DFT results

r2SCAN+rVV10 gives ZrSn2O4 (P21/c) a crystal density of 5.60 g cm⁻³, an E_compound − E_competing phases of 79 meV/atom and an atomization energy per atom of 5.86 eV per atom.
DFT (r2SCAN) predicts that Co3Pd4 (I4/mmm) has a crystal density of 10.73 g cm⁻³, an E_compound − E_competing phases of 27 meV/atom, an atomization energy per atom of 4.36 eV per atom and a DOS at the Fermi level of 1.00 per eV per atom.